Computed values

- MgCdBeZnS4 (I-4): DFT (PBEsol) heat of formation -0.96 eV atom⁻¹
- MoAgPt (Cmmm): EAM (force field) (remark: doubtful: it relaxed to a cell whose proportions differ from the given one's by over 8%) B0 136 GPa
- B3Al5As3Sb5 (R3m): r²SCAN+D3(BJ)+SOC (remark: doubtful: it includes the strain energy of another functional's geometry) heat of formation 0.05 eV atom⁻¹
- TaW5Mo4 (P4/mmm), -1.5% biaxial strain in the (001) plane: DFT (PBEsol) elastic strain energy 12.37 meV atom⁻¹, avg. in-plane stress (+ = tension) -8.641 GPa
- NbPtSTe3 (P3m1): rVV10 heat of formation -0.44 eV atom⁻¹
- BaCaSbH (P63mc): optB88-vdW volume 32.4 Å³/atom
- Fe3CoNi12 (P4/mmm): DFT (r2SCAN) unit-cell parameter a 3.501 Å, unit cell dimension c 14.10 Å, crystallographic density Dx 8.942 g/cc, mean nearest-neighbour (NN) spacing 2.476 Å
- Ba3Mg3In2Ga (P-62m): hybrid DFT (HSE06) volume 32.9 Å³/atom
- MgGe2 (P42/mnm): DFT (r2SCAN) density of electronic states g(E) within roughly 0.2 eV on either side of the Fermi level 0.403 states/eV per atom
- Co4Fe3Ni (P-4m2), at 12 GPa: DFT-LDA (remark: doubtful) volume 9.4 Å³/atom
- Zr2WTi2C5 (R-3m), at 4 GPa: hybrid DFT (HSE06) volume 11.0 Å³/atom
- TaPt2Cu (P4/mmm): PET-OMat-S (machine-learned potential) elastic stiffness constant C44 103.2 GPa, ν (Hill average) 0.331, vL (polycrystal) 4.115 km s⁻¹, polycrystalline shear wave velocity 2.069 km s⁻¹, Debye temperature ΘD from the average sound velocity 279.1 K
- PbSi8C (R3m): DFT-LDA (remark: doubtful: it includes the strain energy of another functional's geometry) heat of formation 0.37 eV atom⁻¹
- Y2Co5P2 (P4/mmm), +1.5% biaxial strain in the (001) plane: DFT (r2SCAN) density of electronic states g(E) within roughly 0.2 eV on either side of the Fermi level 0.607 states/eV per atom, spin polarisation near the Fermi level 11.51 %, maximum local spin moment 1.479 μ_B
- Sr2NiAuAl4 (Amm2): PBEsol+DMFT long-time d-shell moment in the paramagnet (maximum over sites) 0.017 μ_B, largest instantaneous d-electron local moment 0.938 μ_B, quasiparticle mass renormalisation 1.029
- Sn4GeTe5 (I4), +3% biaxial strain in the (001) plane, other dimensions held: GLLB-SC calculated band gap 1.03 eV
- Pd6SbTe2 (I4mm): MS-PBEl density of electronic states g(E) within roughly 0.2 eV on either side of the Fermi level 0.512 states/eV per atom
- NbNi2 (Fd-3m), +1.6% biaxial strain in the (001) plane: PET-OMat-S (machine-learned potential) volume 13.2 Å³/atom
- Cs2LuScS4 (R-3m): vdW-DF-cx calculated smallest valence-to-conduction band gap at the same k-point 2.400 eV
- ZrZnPbAl (Pmmm): DFT-LDA B0 98 GPa
- Ce2MnRuSi2 (P-4m2): DFT (r2SCAN) volume 19.2 Å³/atom
- FeO4 (C2/c), at 1.5 GPa: r²SCAN+D3(BJ) median energy of optical transitions 2.100 eV
- In8O8Te3S (P4/mmm): DFT (PBEsol) crystallographic density Dx 7.182 g/cc, mean nearest-neighbour (NN) spacing 2.388 Å, unit-cell parameter a 5.403 Å, unit cell dimension c 11.58 Å, avg. NN distance at the In site (4 neighbors) 2.178 Å
- CdInSbS (R3m): MACE-MPA-0 (machine-learned potential) Hill shear modulus 16.16 GPa, polycrystalline Young's modulus (Hill) 43.11 GPa, elastic stiffness constant C11 66.42 GPa, elastic stiffness constant C12 32.25 GPa, elastic stiffness constant C13 26.97 GPa, elastic stiffness constant C33 84.00 GPa